When monoclinic sodium indium germanide (Na5InGe2) [P2_1/m] is calculated with DFT-r2SCAN, the Ge 4p electron count per atom (filled states) is 3.6 and the barycentre of the filled part of the Ge 4p band referenced to the valence band edge Ev is -1.21 eV.